TaTiCo2 (P4/mmm) was studied in rSCAN, where its density of states within about 0.2 eV of the Fermi level equals 1.323 states/eV per atom and its mean Fermi velocity equals 3.127 10⁵ m/s.

tetragonal TaPd₇ (No. 139) was studied in PBEsol, where its density of states within about 0.2 eV of the Fermi level equals 0.470 states/eV per atom.

Within TASK, D019 Ti3Sn (P63/mmc) (+2% biaxial strain in the (0001) plane, other dimensions held) (remark: doubtful: the average over energy may be far from the value at the Fermi level itself, and can even change the other way) is found to have a density of states within about 0.2 eV of the Fermi level of 1.004 states/eV per atom.

Within PBEsol, tetragonal Co₄Ni₅ (No. 139) is found to have a density of states within about 0.2 eV of the Fermi level of 0.996 states/eV per atom, a spin polarisation near the Fermi level of -68.48 % and a largest spin moment on one atom of 1.628 μB.

Hf2Nb3Te4 (Cm) (+3.6% shear strain between [001] and [010]) was studied in PBEsol, where its density of states within about 0.2 eV of the Fermi level equals 0.448 states/eV per atom, its energy relative to the unstrained cell equals 5.456 meV/atom and its shear stress equals 2.179 GPa.

tetragonal SrAg₆As₂ (No. 123) (pressurized to 3 GPa) was studied in LDA, where its density of states within about 0.2 eV of the Fermi level equals 0.340 states/eV per atom.

H-phase Ti₂AlC (under biaxial strain of +1.5% in the (10-10) plane) was studied in PBEsol, where its density of states within about 0.2 eV of the Fermi level equals 0.340 states/eV per atom, its energy relative to the unstrained cell equals 6.381 meV/atom and its mean in-plane stress, positive in tension equals 4.821 GPa.

Within r²SCAN, orthorhombic Ru₃Ga₂B₂ (No. 65) is found to have a density of states within about 0.2 eV of the Fermi level of 0.407 states/eV per atom, a shear modulus (Hill average) of 60.95 GPa, a Young's modulus (Hill average) of 168.8 GPa, a Poisson's ratio (Hill average) of 0.385, a longitudinal speed of sound in a polycrystal of 5.781 km/s and a transverse speed of sound in a polycrystal of 2.501 km/s.

monoclinic Nb₂TaSiGe₅ (No. 5) (under biaxial strain of +2.4% in the (001) plane) was studied in r²SCAN, where its density of states within about 0.2 eV of the Fermi level equals 0.358 states/eV per atom, its energy relative to the unstrained cell equals 18.81 meV/atom and its mean in-plane stress, positive in tension equals 7.523 GPa.

Within HISS+SOC, Ru2CoNiAl4 (P4mm) is found to have a density of states within about 0.2 eV of the Fermi level of 0.211 states/eV per atom.

Within HSE06, tetragonal CuNb₂Sb₃ (No. 115) is found to have a density of states within about 0.2 eV of the Fermi level of 0.444 states/eV per atom, a shear modulus (Hill average) of 82.55 GPa, a Young's modulus (Hill average) of 205.4 GPa, an elastic constant C11 of 201.6 GPa, an elastic constant C12 of 107.3 GPa and an elastic constant C13 of 83.85 GPa.

VSCl (C2/m) was studied in rev-vdW-DF2+SOC, where its density of states within about 0.2 eV of the Fermi level equals 0.681 states/eV per atom.

Within SCC-DFTB (tight binding), fcc elemental silver (under biaxial strain of -0.75% in the (110) plane) is found to have a density of states within about 0.2 eV of the Fermi level of 0.336 states/eV per atom, a mean Fermi velocity of 11.71 10⁵ m/s, an energy relative to the unstrained cell of 0.745 meV/atom and a mean in-plane stress, positive in tension of -0.872 GPa.

tetragonal LaMn₂GeSi (No. 107) (under biaxial strain of +0.5% in the (001) plane) was studied in PBEsol, where its density of states within about 0.2 eV of the Fermi level equals 0.636 states/eV per atom, its spin polarisation near the Fermi level equals -13.56 %, its largest spin moment on one atom equals 1.904 μB, its magnetocrystalline anisotropy (positive for an easy axis) equals 0.380 meV/atom, its magnetocrystalline anisotropy per volume (positive for an easy axis) equals 3.573 MJ/m³ and its orbital moment of the most magnetic element equals 0.028 μB.

Zr6GeSb (Pm-3) (on the lattice of Nb6GeSb) was studied in HSE06, where its density of states within about 0.2 eV of the Fermi level equals 0.813 states/eV per atom.

Within r2SCAN-L, cubic Pd₂MnGa (No. 225) is found to have a density of states within about 0.2 eV of the Fermi level of 0.469 states/eV per atom, a mean Fermi velocity of 6.862 10⁵ m/s, a spin polarisation near the Fermi level of -18.93 % and a largest spin moment on one atom of 3.975 μB.